{"formula": "SbAs2S4", "sg": "P1", "xc": "r²SCAN+rVV10", "magnetic moment [μB/atom]": 0.00}
{"formula": "Pd2AsSe", "sg": "P21/c", "xc": "r²SCAN+rVV10", "magnetic moment [μB/atom]": 0.00}
{"formula": "Y2Mn5Co12", "sg": "R-3m", "xc": "DFT-r2SCAN", "magnetic moment [μB/atom]": 1.90}
{"formula": "Sr2PtGa", "sg": "Amm2", "xc": "DFT-r2SCAN", "magnetic moment [μB/atom]": 0.00}
{"formula": "lithium hydroxide", "sg": "P4/nmm", "xc": "HSE06+D3", "magnetic moment [μB/atom]": 0.00}
{"formula": "CaAl2Se2S2", "sg": "R-3m", "xc": "r²SCAN+rVV10", "magnetic moment [μB/atom]": 0.00}
{"formula": "TlBS2", "sg": "R-3m", "xc": "DFT-r2SCAN", "magnetic moment [μB/atom]": 0.00}
{"formula": "Sr3P2O2S6", "sg": "C2/m", "xc": "DFT-HSE06", "magnetic moment [μB/atom]": 0.00}
{"formula": "Mg3Ni2O6", "sg": "C2/m", "xc": "DFT-r2SCAN", "magnetic moment [μB/atom]": 0.00}
{"formula": "Sr8Bi4OF2", "sg": "I4/mmm", "xc": "DFT-r2SCAN", "magnetic moment [μB/atom]": 0.00}
{"formula": "Ag2HgSnTe4", "sg": "I-4", "xc": "r²SCANh", "magnetic moment [μB/atom]": 0.00}
{"formula": "BaLaAlO4", "sg": "P212121", "xc": "DFT-HSE06", "magnetic moment [μB/atom]": 0.00}
{"formula": "SmSbTe", "sg": "P4/nmm", "xc": "DFT-r2SCAN", "remark": "4f moments left out", "magnetic moment [μB/atom]": 0.00}
{"formula": "Mg2CdTe3", "sg": "I-4m2", "xc": "r²SCAN+rVV10", "magnetic moment [μB/atom]": 0.00}
{"formula": "antimony trisulfide", "sg": "P21/c", "xc": "r²SCAN+rVV10", "magnetic moment [μB/atom]": 0.00}
{"formula": "Hf5Ge3", "sg": "P63/mcm", "xc": "DFT-PBEsol", "magnetic moment [μB/atom]": 0.00}
{"formula": "In2C4As2N2H16Se7", "sg": "C2/c", "xc": "r²SCAN+rVV10", "magnetic moment [μB/atom]": 0.00}
{"formula": "MgZr3", "sg": "Cmcm", "xc": "DFT-r2SCAN", "magnetic moment [μB/atom]": 0.00}
{"formula": "Sr2O(SO4)", "sg": "C2/m", "xc": "r²SCAN0", "magnetic moment [μB/atom]": 0.00}
{"formula": "Zn2WO4", "sg": "C2/c", "xc": "DFT-r2SCAN", "magnetic moment [μB/atom]": 0.00}
{"formula": "Sm6RuO12", "sg": "R-3", "xc": "DFT-r2SCAN", "remark": "4f moments left out; the magnetic order is undecided", "magnetic moment [μB/atom]": 0.11}
{"formula": "Fe6AlGe", "sg": "P4/mmm", "xc": "DFT-r2SCAN", "magnetic moment [μB/atom]": 1.84}
{"formula": "Hf2PSe2", "sg": "R-3m", "xc": "r²SCAN+rVV10", "magnetic moment [μB/atom]": 0.00}
{"formula": "Dy4Se3", "sg": "R-3m", "xc": "r²SCAN+rVV10", "remark": "4f moments left out", "magnetic moment [μB/atom]": 0.00}
{"formula": "CuMg2GaSe4", "sg": "I-4", "xc": "r²SCAN+rVV10", "magnetic moment [μB/atom]": 0.00}
{"formula": "ZnNiP4O12", "sg": "C2/c", "xc": "r²SCAN+U", "magnetic moment [μB/atom]": 0.00}
{"formula": "Na2PdO2", "sg": "Cmc21", "xc": "HSE06+D3", "magnetic moment [μB/atom]": 0.00}
{"formula": "La10C4I15", "sg": "P-1", "xc": "r²SCAN+rVV10", "magnetic moment [μB/atom]": 0.00}
{"formula": "LuInO3", "sg": "R-3", "xc": "DFT-r2SCAN", "magnetic moment [μB/atom]": 0.00}
{"formula": "CuMnGaSe3", "sg": "Cm", "xc": "DFT-r2SCAN", "magnetic moment [μB/atom]": 0.00}
{"formula": "BeRh2O4", "sg": "Pnma", "xc": "DFT-HSE06", "magnetic moment [μB/atom]": 0.00}
{"formula": "PbSb4S7", "sg": "P-3m1", "xc": "HSE06+D3", "magnetic moment [μB/atom]": 0.00}